{"compound": "vacancy-ordered double perovskite ZrCs₂I₆", "method": "r2SCAN+rVV10", "energy change ΔE on giving off solid I [eV atom⁻¹]": 1.42, "first-stage gravimetric iodine release capacity [%]": 11.3}
{"compound": "ZrMg₂I₆", "space_group": "P3m1", "method": "r2SCAN+rVV10", "remark": "the crystal is unstable", "energy change ΔE on giving off solid I [eV atom⁻¹]": 1.40}